Simulation summary

With SevenNet-0 (machine-learned potential), we obtain for Co₄CuV₄Zn₃ [I4mm, tetragonal] a bulk modulus of 173 GPa.

Calculations on LiTe₂Yb [P4/mmm, tetragonal] with HSE06 yield a volume of 27 Å³/atom.

Calculations on InMg₄Pd₃ [P4/mmm, tetragonal] with PET-MAD-S 1.6 (machine-learned potential) (remark: without LO-TO splitting) yield a highest zone-center phonon frequency of 292 cm-1.

Calculations on MoReTe4 [P21/m] with rev-vdW-DF2 yield a formation energy of -0.1 eV/atom.

Calculations on NaCl-type lithium hydride with PBEsol+D3(BJ) yield a bulk modulus of 42 GPa. Measurements on it find a bulk modulus of 32 GPa (polycrystal, 298 K, 7Li isotope, Voigt average of single-crystal constants, ultrasound).

With PBEsol, we obtain for Ag5Zn2 [I4/mmm] a bulk modulus of 113 GPa.

Calculations on BaNiPb₃ [I4mm, tetragonal] with HSE06 yield a volume of 28 Å³/atom.

Calculations on O₆Ta₂V [P4₂/mnm, tetragonal] ((100)-plane biaxial strain: +1%) with HSE06 (remark: not the ground state) yield a largest spin moment on one atom of 2.557 μB.

With PET-MAD-S 1.6+D3(BJ) (machine-learned potential), we obtain for Kr (krypton) [Fm3̄m, cubic] a volume of 47 Å³/atom.

With r²SCANh, we obtain for WInO4 [P-3m1] (-1% biaxial strain in the (10-10) plane) a theoretical band gap of 5.0 eV.

With r2SCAN, we obtain for LiCd2GaS4 [I-4] (+1.5% biaxial strain in the (001) plane) a volume of 23 Å³/atom.

With PBEsol+D3(BJ), we obtain for CSe [Pnma, orthorhombic] a hole mass (harmonic mean over directions) of 4.879 m_e.

With SCAN, we obtain for Fe₅In [P3̄m1, trigonal] a density of states within about 0.2 eV of the Fermi level of 0.451 states/eV per atom, a spin polarisation near the Fermi level of -25.94 % and a largest spin moment on one atom of 2.794 μB.

With MVS, we obtain for OSeZn₂ [P4̄m2, tetragonal] (remark: doubtful) a hole mass (harmonic mean over directions) of 0.698 m_e.

With PBEsol+DMFT, we obtain for CoLiPbZr [F4̄3m, cubic] a largest lasting moment of a d shell in the paramagnet of 0.049 μB and a largest instantaneous moment of a d shell of 1.400 μB.

With PET-OMat-S (machine-learned potential), we obtain for As₃Ga₅NSb [R3m, rhombohedral] a volume of 22 Å³/atom.

Calculations on LaPd [P6₃/mmc, hexagonal] with HSE06 yield a volume of 27 Å³/atom.

Calculations on ordered ScRh₂Ga₀.₅Al₀.₅ [P4/mmm, tetragonal] with MACE-MPA-0 (machine-learned potential) yield a volume of 15 Å³/atom.

With r2SCAN, we obtain for ordered PbS₀.₂₅Se₀.₅Te₀.₂₅ [C2/m, monoclinic] ((001)-plane biaxial strain: -0.75%) a volume of 30 Å³/atom.

Calculations on Al₂Fe₃Sn [P3̄m1, trigonal] with PET-OMat-S (machine-learned potential) yield a formation energy of -0.1 eV/atom.

Calculations on Ba₆O₈Sn [Fm3̄m, cubic] ((001)-plane biaxial strain: -3%) with r2SCAN yield a volume of 20 Å³/atom.

With MS-B86bl, we obtain for Ag₂BiK₃NaSb [Imm2, orthorhombic] (remark: doubtful: it includes the strain energy of another functional's geometry) a formation energy of -0.3 eV/atom.

With MACE-MPA-0 (machine-learned potential), we obtain for Hf₂Mo₂V₃ [R3̄m, rhombohedral] a lowest optical phonon at the zone centre (negative if imaginary) of 80.04 cm⁻¹.

With r2SCAN, we obtain for Br₆Cs₂Ta [Fm3̄m, cubic] a bulk modulus of 12 GPa.

With optPBE-vdW, we obtain for Pb₃STe₄Zn₂ [R3m, rhombohedral] a formation energy of -0.4 eV/atom.

Calculations on Ba5ZnCd5 [Amm2] (+1% biaxial strain in the (001) plane) with PBEsol yield a volume of 34 Å³/atom.

Calculations on WAl2Mo2C5 [R3m] with r2SCAN yield a volume of 10 Å³/atom.

Calculations on LiO₂Ta [P6₃/mmc, hexagonal] with vdW-DF-C09 yield a volume of 9 Å³/atom.

Calculations on PdPtFeTe6 [P312] with MACE-MPA-0 (machine-learned potential) yield a volume of 26 Å³/atom.

With HSE12+SOC, we obtain for C₄H₁₂Br₆O₄Ta₂ [P1̄, triclinic] a theoretical smallest direct gap of 3.944 eV.

Calculations on CsAsO₂ (caesium metaarsenite) [P3₁21, trigonal] with HSE06 yield a theoretical band gap of 3.6 eV.

With SCAN+rVV10, we obtain for BaSb₂Ti [Cmcm, orthorhombic] a theoretical band gap of 0.0 eV.